1. La2NiCu (Amm2): DFT-r2SCAN average volume per atom 24.1 Å³ per atom
2. Ti5NbN6 (P-3m1): DFT-PBEsol average volume per atom 9.5 Å³ per atom
3. K2CdZrO4 (I-4): DFT (LDA) average volume per atom 17.5 Å³ per atom
4. Be₄Se₃O (P-43m): DFT-PBEsol average volume per atom 13.9 Å³ per atom
5. AlTa (P-6m2): DFT (LDA) average volume per atom 16.5 Å³ per atom
6. ZrZnGa2 (P4/mmm): DFT-PBEsol average volume per atom 16.2 Å³ per atom
7. RbNaSeO₄ (I-4): MS-B86bl average volume per atom 23.6 Å³ per atom
8. Pd₄BaO₈ (R-3m): PET-OMat-S (machine-learned potential) average volume per atom 16.7 Å³ per atom
9. SnCdLi₂Br₆ (R3), (10-10) biaxial strain, ε = +0.75%: DFT-HSE06 average volume per atom 28.1 Å³ per atom
10. CoCuNi2 (P2/m): MACE-MPA-0 (machine-learned potential) average volume per atom 11.1 Å³ per atom
11. ZrOSe (P4/nmm): rev-vdW-DF2 average volume per atom 15.1 Å³ per atom
12. TiSiC₂ (R3m), (0001) biaxial strain, ε = -1%: DFT-HSE06 average volume per atom 11.4 Å³ per atom
13. Cr₄MnCaSe₈ (F-43m), uniaxially strained by -0.5% along [111]: PET-OMat-S (machine-learned potential) average volume per atom 23.1 Å³ per atom
14. Ni₅Pd (Cmmm): DFT-PBEsol average volume per atom 11.2 Å³ per atom
15. Ga₂ZnSeSTe₂ (P1): DFT (LDA) average volume per atom 25.2 Å³ per atom
16. CaGe3S4 (Pm): rVV10 average volume per atom 22.5 Å³ per atom
17. Al3PSb2 (Imm2), +4.5% biaxial strain in the (001) plane: DFT-PBEsol average volume per atom 27.0 Å³ per atom
18. PbMn₄Nb (F-43m): MS-B86bl (remark: doubtful) average volume per atom 14.0 Å³ per atom
19. HfZrMo2Ge2 (I4mm): mBEEF average volume per atom 17.2 Å³ per atom
20. Pd₇Ti (I4/mmm), (100) biaxial strain, ε = +1.2%: PET-OMAD-S (machine-learned potential) average volume per atom 14.6 Å³ per atom
21. Ca2Rh3Ni2B4 (Fmmm): DFT-PBEsol average volume per atom 12.6 Å³ per atom
22. ReFeNb₁₀ (I4/mmm): MACE-MPA-0 (machine-learned potential) average volume per atom 17.4 Å³ per atom
23. Sc₄Ge₂Br₃Cl (Cm): r²SCAN+D3(BJ) average volume per atom 24.1 Å³ per atom
24. rubidium hydrosulfide (RbHS) (P2₁/m): r²SCAN+D4 average volume per atom 26.1 Å³ per atom